crystal, symmetry, method, remark, result
InGaAlAs3, P3m1, PBE, doubtful, shear modulus (Hill average) 30.90 GPa; Young's modulus (Hill average) 78.42 GPa; elastic constant C11 100.9 GPa; elastic constant C12 39.94 GPa; elastic constant C13 27.97 GPa; elastic constant C33 115.0 GPa
Ti2AgCu, P4mm, EAM (force field), doubtful: it relaxed to a cell whose proportions differ from the given one's by over 8%, shear modulus (Hill average) 28.43 GPa; Young's modulus (Hill average) 77.68 GPa; elastic constant C11 106.0 GPa; elastic constant C12 84.94 GPa; elastic constant C13 97.31 GPa; elastic constant C33 115.5 GPa
LiSrAlIn2P4, P-42m, PET-OMat-S (machine-learned potential), -, shear modulus (Hill average) 14.82 GPa; Young's modulus (Hill average) 40.45 GPa; highest zone-centre vibration of the computed cell 437.2 cm⁻¹; Poisson's ratio (Hill average) 0.365; longitudinal speed of sound in a polycrystal 4.487 km/s; transverse speed of sound in a polycrystal 2.071 km/s
FeCoPtNi, Pmmm, SevenNet-0 (machine-learned potential), -, shear modulus (Hill average) 42.71 GPa; Young's modulus (Hill average) 113.5 GPa; Poisson's ratio (Hill average) 0.329
In6AlBN2P6, Imm2, PET-OMAD-S (machine-learned potential), -, shear modulus (Hill average) 39.00 GPa; Young's modulus (Hill average) 101.4 GPa; highest zone-centre vibration of the computed cell 622.7 cm⁻¹; energy of mixing from In3AlNP3 and In3BNP3 in the Amm2 structure 0.713 meV/atom; Poisson's ratio (Hill average) 0.300; Vickers hardness (empirical estimate) 5.890 GPa
Cs2Na2PBr, P4mm, PBE, -, shear modulus (Hill average) 6.35 GPa; Young's modulus (Hill average) 16.22 GPa; elastic constant C11 28.55 GPa; elastic constant C12 2.04 GPa
SnGeI4, P2/m, rVV10, -, shear modulus (Hill average) 8.44 GPa; Young's modulus (Hill average) 21.97 GPa; energy of mixing from GeI2 and SnI2 in the R-3m structure 6.811 meV/atom; Poisson's ratio (Hill average) 0.302
Sn3Ge3P8, P-6, MACE-MPA-0 (machine-learned potential), -, shear modulus (Hill average) 12.68 GPa; Young's modulus (Hill average) 33.07 GPa; elastic constant C11 48.91 GPa; elastic constant C12 15.96 GPa; elastic constant C13 12.47 GPa; elastic constant C33 77.71 GPa